DFT results

When the Sr0.5Pb0.5Zr0.5Sn0.5O3/La0.5Bi0.5Sc0.5In0.5O3 interface on a (001) KTaO3 substrate is calculated with a dielectric-dependent hybrid with spin–orbit coupling (remark: this method failed a lab check: barrier for electrons), the barrier height for electrons going from the first layer to the second layer is 0.149 eV.
When In0.75Al0.25P/Al0.6875Ga0.3125As0.3125P0.6875 on GaAs(001) is calculated with HSE06 with spin–orbit coupling, the barrier height for electrons going from the first layer to the second layer is -0.227 eV, the barrier height for holes going from the first layer to the second layer is 0.070 eV, the computed energy gap of the first layer is 2.002 eV and the computed energy gap of the second layer is 1.846 eV.
When the GaSb/AlAsSb (68.75% Sb) interface on a (001) GaSb substrate is calculated with HSE06 with spin–orbit coupling, the barrier height for electrons going from the first layer to the second layer is 0.248 eV, the barrier height for holes going from the first layer to the second layer is 0.531 eV, the computed energy gap of the first layer is 0.589 eV and the computed energy gap of the second layer is 1.368 eV.
We ran a dielectric-dependent hybrid with spin–orbit coupling on the PbZr0.75Sn0.25O3/BiScO3 interface on a (001) PbZr0.75Sn0.25O3 substrate (remark: this method failed a lab check: barrier for electrons) and found that its barrier height for electrons going from the first layer to the second layer is -0.160 eV.
When the ZnSTe (81.25% Te)/HgMgSe (12.5% Hg) interface on a (001) InP substrate is calculated with HSE06 with spin–orbit coupling, the barrier height for electrons going from the first layer to the second layer is -0.578 eV, the barrier height for holes going from the first layer to the second layer is 1.340 eV, the computed energy gap of the first layer is 1.869 eV and the computed energy gap of the second layer is 2.630 eV.
When the KTaO3/BiGa0.25Sc0.75O3 interface on a (001) SrTiO3 substrate is calculated with a dielectric-dependent hybrid with spin–orbit coupling (remark: this method failed a lab check: barrier for electrons), the barrier height for electrons going from the first layer to the second layer is 0.798 eV.
When the Al0.5Ga0.5As0.5P0.5/Ge interface on a (110) GaAs substrate is calculated with HSE06 with spin–orbit coupling (remark: this method failed a lab check: barrier for electrons), the barrier height for electrons going from the first layer to the second layer is -0.204 eV.
We ran HSE06 with spin–orbit coupling on the InAlAs (75% In)/InAsP (62.5% P) interface on a (001) InAs0.375P0.625 substrate and found that its barrier height for electrons going from the first layer to the second layer is -0.046 eV, its barrier height for holes going from the first layer to the second layer is 0.128 eV, its computed energy gap of the first layer is 0.858 eV and its computed energy gap of the second layer is 0.940 eV.
When InAs/MgSe0.875Te0.125 on InAs(110) is calculated with HSE06 with spin–orbit coupling (remark: this method failed a lab check: barrier for electrons), the barrier height for electrons going from the first layer to the second layer is 1.252 eV.
We ran HSE06 with spin–orbit coupling on Al0.375Ga0.625N/GaN on ZnO(0001) and found that its barrier height for electrons going from the first layer to the second layer is -0.419 eV, its computed energy gap of the first layer is 3.634 eV and its computed energy gap of the second layer is 3.036 eV.
When MgS0.8125Se0.1875/ZnSe0.875Te0.125 on GaAs(110) is calculated with HSE06 with spin–orbit coupling, the barrier height for electrons going from the first layer to the second layer is -0.487 eV, the barrier height for holes going from the first layer to the second layer is -1.546 eV, the computed energy gap of the first layer is 4.115 eV and the computed energy gap of the second layer is 2.082 eV.
When the In0.375Al0.625P0.1875Sb0.8125/AlGaSb (56.25% Al) interface on a (001) GaSb substrate is calculated with HSE06 with spin–orbit coupling, the barrier height for electrons going from the first layer to the second layer is 0.010 eV, the barrier height for holes going from the first layer to the second layer is -0.105 eV, the computed energy gap of the first layer is 1.327 eV and the computed energy gap of the second layer is 1.232 eV.